First-principles data

PBEsol on r2SCAN geometries predicts that Cu_i in tungsten mononitride (No. 221) (remark: not checked against measurements) has a solution energy of Cu relative to bulk Cu of 2.38 eV.